DFT results

We ran revPBE0 on NbAs [I41md] (+3.6% shear strain between [100] and [001]) and found that its strain energy is 4.608 meV atom⁻¹ and its shear stress component is 3.261 GPa.
When Cd₅S₃Te₂ [I-4m2] (-0.75% uniaxial strain along [001]) is calculated with DFT (r2SCAN), the strain energy is 0.109 meV atom⁻¹ and the uniaxial normal stress (compression negative) is -0.157 GPa.
We ran DFT (r2SCAN) on Ag₂HgGeS₂Te₂ [C2] (-1.5% uniaxial strain along [010]) and found that its strain energy is 0.450 meV atom⁻¹ and its uniaxial normal stress (compression negative) is -0.346 GPa.
We ran PET-OMAD-S (machine-learned potential) on NiAl₃ [C2/m] (+2% uniaxial strain along [100], other dimensions held) and found that its strain energy is 2.235 meV atom⁻¹ and its uniaxial normal stress (compression negative) is 2.484 GPa.
We ran MACE-MPA-0 (machine-learned potential) on MgLa₂Y [P4mm] (-0.8% biaxial strain in the (001) plane) and found that its strain energy is 0.299 meV atom⁻¹ and its mean in-plane normal stress in the tension-positive convention is -0.175 GPa.
We ran DFT (PBEsol) on Y₂Sc₂AlN₅ [R3m] (-2% uniaxial strain along [1-100]) and found that its strain energy is 4.564 meV atom⁻¹ and its uniaxial normal stress (compression negative) is -6.274 GPa.
We ran r2SCAN+rVV10 on SnMgSe2 [P63mc] (+0.8% uniaxial strain along [1-100]) and found that its strain energy is 0.181 meV atom⁻¹ and its uniaxial normal stress (compression negative) is 0.255 GPa.
We ran SevenNet-l3i5 (machine-learned potential) on ZnGeN₂ [R-3m] (+2% biaxial strain in the (10-10) plane, other dimensions held) and found that its strain energy is 11.06 meV atom⁻¹ and its mean in-plane normal stress in the tension-positive convention is 8.490 GPa.
We ran DFT (PBEsol) on Al₂PAs [P3m1] (+3% uniaxial strain along [0001]) and found that its strain energy is 8.479 meV atom⁻¹ and its uniaxial normal stress (compression negative) is 4.217 GPa.
We ran DFT (r2SCAN) on Na₂Bi₂O₂SSe [P4mm] (-0.75% uniaxial strain along [001]) and found that its strain energy is 0.256 meV atom⁻¹ and its uniaxial normal stress (compression negative) is -0.573 GPa.
We ran MEAM (force field) on Ti₃Pd₅ [P4/mmm] (+3% biaxial strain in the (001) plane, other dimensions held) and found that its strain energy is 26.72 meV atom⁻¹ and its mean in-plane normal stress in the tension-positive convention is 8.701 GPa.
When InGaSTe [P-3m1] (-0.5% biaxial strain in the (0001) plane) is calculated with PET-MAD-S 1.6+D3(BJ) (machine-learned potential), the strain energy is 0.345 meV atom⁻¹ and the mean in-plane normal stress in the tension-positive convention is -0.400 GPa.